Simulation summary

* SnInNi<sub>2</sub> (space group Fm-3m, No. 225): DFT-PBEsol formation energy -0.03 eV per atom
* CuNbBr<sub>2</sub>F (space group P2/m, No. 10): DFT-r2SCAN formation energy -0.87 eV per atom
* HfPbBi<sub>2</sub>O<sub>6</sub> (space group Pmm2, No. 25): MACE-MPA-0 (machine-learned potential) formation energy -1.87 eV per atom
* V<sub>2</sub>HfSi<sub>6</sub> (space group C222, No. 21): PET-OMAD-S (machine-learned potential) formation energy -0.54 eV per atom
* hafnium lead carbide MAX phase: DFT-r2SCAN formation energy -0.76 eV per atom
* Al<sub>2</sub>Sc<sub>3</sub>N<sub>5</sub> (space group C2/m, No. 12): MACE-MPA-0 (machine-learned potential) formation energy -1.59 eV per atom
* AuBS2 (space group I-42d): MACE-MPA-0 (machine-learned potential) formation energy -0.03 eV per atom
* ZrFeRbF<sub>7</sub> (space group Cmcm, No. 63): PBE+U formation energy -3.50 eV per atom
* cadmium chloride, sheet: MACE-MPA-0+D3(BJ) (machine-learned potential) formation energy -1.24 eV per atom
* Au2PbPSb (space group Amm2): DFT-PBE formation energy 0.00 eV per atom
* In<sub>2</sub>ZnSe<sub>2</sub>Te<sub>2</sub> (space group C2, No. 5): DFT-r2SCAN (remark: doubtful: it includes the strain energy of another functional's geometry) formation energy -0.61 eV per atom
* TaTiN<sub>2</sub> (space group P4/mmm, No. 123): DFT-PBEsol formation energy -1.57 eV per atom
* CrCa<sub>2</sub>O<sub>2</sub>Cl<sub>2</sub> (space group I4/mmm, No. 139): DFT-PBE (remark: not the ground state) formation energy -2.39 eV per atom
* GeSi<sub>6</sub>C (space group Pm, No. 6): DFT-PBEsol formation energy 0.20 eV per atom
* Ge<sub>3</sub>Si<sub>2</sub>C (space group P3m1, No. 156): MACE-MPA-0 (machine-learned potential) formation energy 0.35 eV per atom
* Pb<sub>2</sub>Ta<sub>2</sub>Ca (space group P4/nmm, No. 129): revPBE (remark: doubtful: it includes the strain energy of another functional's geometry) formation energy 0.75 eV per atom